DFT results

Within r2SCAN, Ba$_{4}$Cu$_{4}$SSe$_{4}$Te (space group No. 2) (remark: doubtful: the cell and its end members may not have kept one structure) is found to have an alloy formation enthalpy from the C2/m parent compounds Ba$_{2}$Cu$_{2}$SSe$_{2}$ and Ba$_{2}$Cu$_{2}$TeSe$_{2}$ of 18.61 meV atom⁻¹.